First-principles data

Q: What does r²SCAN give for HfNiCuAl (P-6m2)?
A: The hafnium 5d density of states at the Fermi energy per eV per hafnium atom is 1.06, the nickel 3d density of states at the Fermi energy per eV per nickel atom is 0.47, the copper 3d density of states at the Fermi energy per eV per copper atom is 0.20 and the aluminum 3p density of states at the Fermi energy per eV per aluminum atom is 0.42.

Q: What does r²SCAN give for MgRhPd6 (P4/mmm)?
A: The density of states at the Fermi level is 0.92 per eV per atom.

Task: estimate the r²SCAN result for IrSn (P6/mmm).
Answer: lightness in the CIE L*a*b* color space 80, CIELAB a* -1, color parameter b* 10 and CIE 1976 a,b chroma 10

Q: What does r²SCAN give for Y2CuGa5 (I4mm)?
A: The modulus of rigidity (G) is 46.6 GPa, the E-modulus is 114 GPa, the Poisson ratio (ν) is 0.22, the D_calc is 6.42 g cm⁻³, the K is 67.1 GPa and the universal elastic anisotropy index is 0.31.

Task: estimate the r²SCAN result for KCuUS4 (P-1).
Answer: shortest S–S bond length 2.16 angstrom, minimum Cu–S interatomic distance 2.21 angstrom, minimum U–S interatomic distance 2.54 angstrom and minimum K–S interatomic distance 3.06 angstrom

Q: What does r²SCAN give for YRh2Ga (P4/mmm)?
A: The magnitude of the Ga quadrupole coupling constant is 11.4 MHz and the max. NQR freq. (Ga) is 5.72 MHz.

Task: estimate the r²SCAN result for Co2Ga (I4/mmm).
Answer: electric field gradient V_zz at Co -2.31 ×10²¹ V/m², (V_xx − V_yy)/V_zz at the Co site 0.00, magnitude of the Co quadrupole coupling constant 23.4 MHz, max. NQR freq. (Co) 5.02 MHz, electric field gradient V_zz at Ga -3.49 ×10²¹ V/m² and (V_xx − V_yy)/V_zz at the Ga site 0.00

Task: estimate the r²SCAN result for Y4Rh2Zn5 (P2/m).
Answer: bare intraband plasma frequency ħω_p 4.07 eV, lowest principal unscreened plasma frequency 3.89 eV, lowest plasmon excitation energy 12.50 eV, −ε_1/ε_2 at 633 nm 0.56, solar absorptance of an opaque sample 34 % and fraction of daylight transmitted by a 10-nm-thick film 31 %

Q: What does r²SCAN+rVV10 give for SnTe3 (Cmcm)?
A: The (ρλ)_max (worst transport axis) is 47.8 ×10⁻¹⁶ Ω m².

Q: What does r²SCAN+rVV10 give for Cs2Mg2SnTe4 (C2/m)?
A: The occupied Te 5s band centre relative to the VBM is -10.84 eV, the per-atom electron population of the occupied Te(5p) states is 5.1 and the occupied Te 5p band centre relative to the VBM is -2.22 eV.

Task: estimate the r²SCAN result for Lu2Co17 (P63/mmc).
Answer: per-atom electron population of the occupied Lu(5d) states 2.5, mean energy of the filled lutetium 5d states measured from the Fermi level -3.01 eV, per-atom electron population of the occupied Lu(4f) states 14, mean energy of the filled lutetium 4f states measured from the Fermi level -4.53 eV, per-atom electron population of the occupied Co(3d) states 7.8 and mean energy of the filled cobalt 3d states measured from the Fermi level -2.92 eV

Q: What does r²SCAN+rVV10 give for C7H7CaNO6 (C2/c)?
A: The electron effective mass is 5.10 mₑ.